First-principles data

According to transition-state theory on optB88-vdW//r²SCAN+rVV10, WCl5 adsorbed on a full inhibitor layer of (dimethylamino)trimethylsilane (bound by SiMe3(NMe2) + H* → SiC3H9* + C2H7N; 2.8 per nm²) on amorphous SiO<sub>2</sub> with 4.1×10¹⁴ OH/cm² (1.45 nm² cell, gas at 10 Pa) (remark: not checked against measurements; one patch of a glass that a learned potential made; the slab has a lower form; with estimated vibrations) has a log10 of the equilibrium fractional coverage by the intact molecule, ignoring reactions (400 °C) of -8.3.